DFT results

formula	symmetry	case	method	result
SrPd2GaAl	I-4m2	-	MACE-MPA-0 (machine-learned potential)	elastic constant C44 30.67 GPa; Poisson's ratio (Hill average) 0.350; longitudinal speed of sound in a polycrystal 3.805 km/s; transverse speed of sound in a polycrystal 1.827 km/s; elastic Debye temperature 222.8 K
HfTaGe	I4/mmm	-	MACE-MPA-0 (machine-learned potential)	elastic constant C44 82.67 GPa; Poisson's ratio (Hill average) 0.335
AgLiCdSiSe4	I-4	-	PET-OMat-S (machine-learned potential)	elastic constant C44 18.38 GPa; Poisson's ratio (Hill average) 0.317; longitudinal speed of sound in a polycrystal 3.623 km/s; transverse speed of sound in a polycrystal 1.876 km/s; elastic Debye temperature 212.6 K
MgY2Se4	I-4	-	PET-OMat-S+D3(BJ) (machine-learned potential)	elastic constant C44 6.94 GPa; Poisson's ratio (Hill average) 0.427
YRu₂NiGa₄	R3̄m	-	SevenNet-l3i5 (machine-learned potential)	elastic constant C44 40.82 GPa; Poisson's ratio (Hill average) 0.360; longitudinal speed of sound in a polycrystal 4.508 km/s; transverse speed of sound in a polycrystal 2.106 km/s; elastic Debye temperature 280.3 K
Fe5Co4Pd	P4/mmm	-	MACE-MPA-0 (machine-learned potential)	elastic constant C44 122.5 GPa; Poisson's ratio (Hill average) 0.314; longitudinal speed of sound in a polycrystal 5.946 km/s; transverse speed of sound in a polycrystal 3.096 km/s; elastic Debye temperature 448.5 K
K2CaMnV2O8	P-3m1	-	PET-OMat-S (machine-learned potential)	elastic constant C44 9.72 GPa; Poisson's ratio (Hill average) 0.329; longitudinal speed of sound in a polycrystal 5.453 km/s; transverse speed of sound in a polycrystal 2.751 km/s; elastic Debye temperature 375.8 K
ZrCo₅	F4̄3m	-	PBEsol	elastic constant C44 90.32 GPa; largest spin moment on one atom 1.670 μB; Poisson's ratio (Hill average) 0.326; longitudinal speed of sound in a polycrystal 6.012 km/s; transverse speed of sound in a polycrystal 3.058 km/s; elastic Debye temperature 444.1 K
HfZrTi2N4	R3m	-	PET-OMat-S (machine-learned potential)	elastic constant C44 167.1 GPa; Poisson's ratio (Hill average) 0.258; longitudinal speed of sound in a polycrystal 7.429 km/s; transverse speed of sound in a polycrystal 4.243 km/s; elastic Debye temperature 635.5 K
Hg2Zn3S3Te2	R3m	-	MACE-MPA-0 (machine-learned potential)	elastic constant C44 14.44 GPa; Poisson's ratio (Hill average) 0.332; longitudinal speed of sound in a polycrystal 3.431 km/s; transverse speed of sound in a polycrystal 1.722 km/s; elastic Debye temperature 192.3 K
Ca₄Nb₂O₉	P6₃/m	-	SevenNet-l3i5 (machine-learned potential)	elastic constant C44 38.46 GPa; Poisson's ratio (Hill average) 0.299; longitudinal speed of sound in a polycrystal 6.440 km/s; transverse speed of sound in a polycrystal 3.445 km/s; elastic Debye temperature 471.1 K
RbCuSe	P6₃/mmc	-	SevenNet-l3i5 (machine-learned potential)	elastic constant C44 11.65 GPa; Poisson's ratio (Hill average) 0.272; longitudinal speed of sound in a polycrystal 3.562 km/s; transverse speed of sound in a polycrystal 1.993 km/s; elastic Debye temperature 219.8 K
Ag₆PNbS₈	P4̄m2	-	MACE-MPA-0 (machine-learned potential)	elastic constant C44 2.29 GPa; Poisson's ratio (Hill average) 0.369
La₃Fe₂Co₆Ni	R3̄m	-	PET-OMat-S (machine-learned potential)	elastic constant C44 25.83 GPa; Poisson's ratio (Hill average) 0.388; longitudinal speed of sound in a polycrystal 3.688 km/s; transverse speed of sound in a polycrystal 1.581 km/s; elastic Debye temperature 212.9 K
VNi₅As	P4/mmm	-	PBEsol	elastic constant C44 81.55 GPa; Poisson's ratio (Hill average) 0.354; longitudinal speed of sound in a polycrystal 5.822 km/s; transverse speed of sound in a polycrystal 2.769 km/s; elastic Debye temperature 407.1 K
CoNi2Al3	P4/mmm	on the lattice of CoNi2Ga3	SevenNet-0 (machine-learned potential)	elastic constant C44 68.91 GPa; Poisson's ratio (Hill average) 0.370; longitudinal speed of sound in a polycrystal 6.013 km/s; transverse speed of sound in a polycrystal 2.734 km/s; elastic Debye temperature 398.5 K